DFT results

gaseous Ge(NHMe)4⁺, doublet, cation of: tetrakis(methylamino)germane by ωB97X-D3(BJ) => shortest Ge-N distance (center to ligand) 1.784 Å, longest Ge-N distance (center to ligand) 1.994 Å, smallest N-Ge-N angle 99 degrees, largest N-Ge-N angle 122 degrees